Calculated properties

## a-Al0.54Ba0.25Si0.16Sr0.05O1.43
r²SCAN with HSE06's shift results
remark: a learned potential made the glass
calculated optical gap E_opt from Tauc extrapolation: 5.66 eV
n (λ = 633 nm): 1.682

## a-Ge-Sb-Te (30 at.% Sb and 30 at.% Te, balance Ge)
r²SCAN with HSE06's shift results
remark: a learned potential made the glass
n (λ = 1550 nm): 5.333

## a-Sb0.41Te0.35Ge0.24
r²SCAN with HSE06's shift results
remark: a learned potential made the glass; this method failed a lab check: Tauc gap, between like materials
calculated optical gap E_opt from Tauc extrapolation: 0.257 eV

## a-Se0.28Ge0.25Sb0.24Te0.23
r²SCAN with HSE06's shift results
remark: a learned potential made the glass; this method failed a lab check: Tauc gap, between like materials
calculated optical gap E_opt from Tauc extrapolation: 0.656 eV